gaseous Me2SO2, name: dimethyl sulfone / PBE0-D3(BJ)//ωB97X-D3(BJ) (remark: not checked against measurements; the ion is at best metastable) / vertical photodetachment energy of the anion (loosely associated fragments) 2.75 eV
monoclinic ZrO₂, space group P21/c, doped with magnesium (6.25% of cation sites) and containing 3.12% compensating oxygen vacancies, 0 GPa, Zr₃₀Mg₂O₆₂ quasirandom supercell, single configuration / r2SCAN+rVV10 (remark: not checked against measurements) / Hill average of the bulk modulus, KH 198 GPa / shear modulus (Voigt–Reuss–Hill average) 89 GPa
baddeleyite (zirconium(IV) oxide), Cd dopant on a Zr site, charge 0, atom: Cd with 6 O at 2.15 to 2.43 Å, part of the defect / PBEsol ΔSCF on r2SCAN geometries (remark: such values missed their lab check, which had only other elements) / Cd 3d core-level shift with respect to Cd_Zr in the -2 charge state 0.59 eV
reaction 3 MoO2Cl2(g) + 5 Si2Cl6(g) + 6 H2(g) → Mo3Si(s) + 9 SiCl4(g) + 6 H2O(g) / rev-vdW-DF2 (remark: this method missed its lab check, putting depositions too far uphill) / reaction energy (electronic) -4.59 eV / ΔrG at 200 °C, pi = 1 bar for every gas -4.07 eV / ΔrG at 300 °C, pi = 1 bar for every gas -4.15 eV / ΔrG at 400 °C, pi = 1 bar for every gas -4.20 eV
F/Si(100), coverage 6.8 F nm⁻², adsorbed on the clean p(2×2) buckled-dimer reconstruction, reaction HF(g) → F(surface) + 1/2 H2(g), simulation cell with a 1.18 nm² cross-section parallel to the surface / r2SCAN+rVV10 (remark: this method missed its lab check on metals) / mean ΔE_rxn from zero up to this coverage -2.06 eV
boron nitride (BN) (F-43m), O–O defect pair (O_N–O_N), minimum-energy configuration at every charge state / HSE06 (remark: the pair may not be bound; not checked against measurements) / defect level E(+2/0) − Ev, hydrostatic strain with ΔV/V₀ = -1.5% 4.107 eV / defect level E(+2/0) − Ev, hydrostatic strain with ΔV/V₀ = +1.5% 4.010 eV / charge transition level ε(+2/0) relative to the VBM at -2% biaxial strain in the (001) plane, most favorable defect orientation 3.869 eV / charge transition level ε(+2/0) relative to the VBM at +2% biaxial strain in the (001) plane, most favorable defect orientation 3.691 eV / ε(+2/0) − E_VBM for the lowest-energy orientation under [110] uniaxial stress at -1% strain 3.966 eV / ε(+2/0) − E_VBM for the lowest-energy orientation under [110] uniaxial stress at +1% strain 3.878 eV
amorphous In-Ga-Zn oxide (In:Ga:Zn = 4:1:1), In atom (bonded to 6 O; 3.84 Å from the defect) at an O vacancy holding one H (charge -1; as H on metal; the missing O was bonded to 3 In and 1 Zn; nearest metals Zn at 1.6 Å, In at 2.1 Å, In at 2.2 Å, In at 3.6 Å and In at 3.7 Å) / HSE06 on r2SCAN geometries (remark: such values missed their lab check, which had only other elements; a learned potential made the glass; it may ionize in a larger cell; metals trap two of the electrons, and in HSE06 such forms are almost never as stable as charge +1; includes a lasting rearrangement of the glass) / ¹¹⁵In quadrupole coupling C_Q (eQV_zz/h) 143 MHz
the reaction CH3N(CH2)CH2* → CH3N(CH)CH2* + H* on Ni(111) / rev-vdW-DF2 / stretched C-H bond length in the TS geometry (bond breaking) 1.69 angstrom / magnitude of the TS imaginary frequency with the slab atoms held fixed 842 cm-1 / transition-state net Bader charge of the adsorbate -0.36 e / ΔE_ZPE‡ for the forward reaction -0.14 eV
atomic H adsorbed on Al-terminated θ-CuAl2(001) / rev-vdW-DF2 (remark: this method missed its lab check) / formation energy referenced to gas-phase H₂ -0.09 eV
dehydrated a-SiO₂ with 1.4 free OH groups per nm² and strained, exposed Si atoms, band of the O-H stretch of OH bonded to Si (one mode per cell) at the reacting site before the step O-H* + SiMe3(NMe2) → O-SiMe3* + HNMe2, cell covering 1.5 square nanometres / rev-vdW-DF2 (remark: one small patch, and a learned potential made the glass) / average interatomic distance in the bonds that stretch 0.970 angstrom
amorphous In-Zn-O with In:Zn = 1:2, O atom (bonded to 1 In and 3 Zn; 3.41 Å from the defect) at interstitial H (charge -1; as a hydroxyl; nearest metals Zn at 2.5 Å, Zn at 2.5 Å, Zn at 2.7 Å, In at 2.9 Å and Zn at 3.1 Å) / r2SCAN (remark: not checked against measurements; a learned potential made the glass; it may ionize in a larger cell; metals trap two of the electrons, and in HSE06 such forms are almost never as stable as charge +1; includes a lasting rearrangement of the glass; without the cell's charged background, about 0.2 eV higher per unit of positive charge; with the core hole its sign may differ) / initial-state chemical shift of the O 1s binding energy from its mean in the defect-free film -0.32 eV / change in the atom's initial-state O 1s binding energy on introducing the defect -0.34 eV
bare cubic TaN(100), distorted, C atom (bonded to 3 H and Si; one of 4 alike) of intact adsorbed SiMe3(NHSiMe3), coverage 0.65 per nm² / RPBE ΔSCF on r2SCAN+rVV10 geometries (remark: its lab check passed, but had no case like this; the thin slab distorts; the surface is metastable, as it has a lower form; the slab is probably too thin, so it may be 0.4 eV off; at best metastable, as a reacted form is lower; the hole is probably overscreened in this small cell) / C 1s XPS peak position on a Fermi-referenced binding-energy scale calibrated with one measured line 285.81 eV
CuAl (C2/m), 0.2 at.% excess Al, cell with β = 125° / PBEsol + transition-state theory with r2SCAN vibrations (remark: the same calculation in r2SCAN missed its lab check on diffusion in compounds; leaves out a mechanism that could be faster; a lower path may exist) / Ea of the net-transport (non-tracer) diffusivity of Al along a at 300 °C 1.66 eV / log₁₀(Da / cm² s⁻¹) for net Al transport at 100 °C (non-tracer) -24.1 / log₁₀(Da / cm² s⁻¹) for net Al transport at 300 °C (non-tracer) -17.2 / log₁₀(Da / cm² s⁻¹) for net Al transport at 400 °C (non-tracer) -14.9
adsorbed Ta monomer on the p(2×2) buckled-dimer phase of clean Ge(100), surface reactions not excluded / r2SCAN+rVV10 (remark: this method missed its lab check; may include a change of the surface itself; it reacts with the surface, and a lower structure may well be missing) / binding energy relative to the free atom (positive = bound) 6.78 eV
α-aluminum(III) oxide, Zn–C defect pair (Zn_Al–C_Al), charge 0, C1 symmetry, local vibrational mode: the 2nd highest of 3 / r2SCAN (remark: its lab check passed, but had no case like this) / wave number within the harmonic approximation 1356 cm-1 / harmonic wavenumber ν̃ with the defect's carbon-12 atom replaced by carbon-13 1317 cm-1
reactant adduct in the vapor-phase ligand-exchange step Rh(CH₂CHCH₂)₃ + AlH₃ → RhH(CH₂CHCH₂)₂ + AlH₂(CH₂CHCH₂), singlet state / ωB97X-D3(BJ) / entropy change from the isolated reactants at 298 K and 1 bar -175.3 J/(mol K) / rhodium–aluminum interatomic distance for the additional bond joining the reactants 2.70 angstrom / Mayer bond order of the extra rhodium–aluminum bond connecting the two reactant fragments 0.32 / net Hirshfeld charge on the first reactant moiety 0.40 e